First-principles data

With WC, we obtain for hafnium oxide (HfO₂) (space group Pa3̄, no. 205) (remark: doubtful) a harmonic average of the effective mass of holes over crystal directions of 1.062 m_0.
With BEEF-vdW, we obtain for Li4Sr4As3P (space group Pm) (at 3 GPa) a harmonic average of the effective mass of holes over crystal directions of 0.339 m_0.
With DFT-PBEsol, we obtain for As₅B₂Ga₃ (space group Imm2, no. 44) a harmonic average of the effective mass of holes over crystal directions of 0.139 m_0.
With DFT-r2SCAN, we obtain for Cs3SO4H (space group P-43m) a harmonic average of the effective mass of holes over crystal directions of 0.579 m_0, a Voigt–Reuss–Hill shear modulus of 11.23 GPa, a Young's modulus (Voigt–Reuss–Hill average) of 28.73 GPa, an elastic modulus C11 of 38.38 GPa and an elastic modulus C12 of 13.35 GPa.
With WC, we obtain for ordered Ta₀.₅Nb₀.₅N (space group Imm2, no. 44) (-1% biaxial strain parallel to (001)) (remark: doubtful) a harmonic average of the effective mass of holes over crystal directions of 0.787 m_0.
With MS2, we obtain for BiGaSO6 (space group P312) a harmonic average of the effective mass of holes over crystal directions of 0.582 m_0.
Calculations on C₁₈H₁₂P₄ (space group P1̄, no. 2) with r²SCAN+D4+SOC (remark: doubtful) yield a harmonic average of the effective mass of holes over crystal directions of 2.716 m_0.
Calculations on CaN₆ (space group Fddd, no. 70) with DFT-r2SCAN (remark: doubtful) yield a harmonic average of the effective mass of holes over crystal directions of 5.671 m_0.
With DFT-r2SCAN, we obtain for As2O3 (space group P63mc) a harmonic average of the effective mass of holes over crystal directions of 2.062 m_0.
Calculations on BaHSI (space group P63mc) with MS-B86bl (remark: doubtful) yield a harmonic average of the effective mass of holes over crystal directions of 1.775 m_0.
With LAK, we obtain for KPSr (space group P4/nmm, no. 129) a harmonic average of the effective mass of holes over crystal directions of 1.044 m_0 and a median optical transition energy of 4.143 eV.
Calculations on GeO₃Ti (space group Pm3̄m, no. 221) with TM (remark: doubtful) yield a harmonic average of the effective mass of holes over crystal directions of 1.458 m_0.
Calculations on NaSb (space group P2₁/c, no. 14) with DFT-r2SCAN yield a harmonic average of the effective mass of holes over crystal directions of 0.764 m_0.
Calculations on ordered RbK₀.₂₅Na₀.₂₅Li₀.₅Te (space group I4̄2m, no. 121) with WC (remark: doubtful) yield a harmonic average of the effective mass of holes over crystal directions of 1.076 m_0.
With DFT-PBEsol, we obtain for K₂O₅Sn₂ (space group C2/m, no. 12) (remark: doubtful) a harmonic average of the effective mass of holes over crystal directions of 4.450 m_0.
Calculations on Cs₂I₅Sc (space group P4/mmm, no. 123) (ε_[001] = -1.5%, uniaxial) with DFT-PBEsol (remark: doubtful) yield a harmonic average of the effective mass of holes over crystal directions of 0.789 m_0.